A neutral vacancy on the oxygen sublattice in Y4Al2O9 (yttrium aluminium monoclinic) (space group P21/c) (4e site (0.43, 0.24, 0.62), under O-rich conditions) was studied in r2SCAN meta-GGA, where its unrelaxed defect formation energy equals 6.79 eV and its total magnetic moment change ΔM equals 0.0 μ_B.